Co2FeNi6 (C2/m) / r2SCAN meta-GGA / mean Fe-site bond distance (CN = 12) 2.480 Å
Co5Fe2 (C2/m) / DFT (PBEsol) / mean Fe-site bond distance (CN = 12) 2.472 Å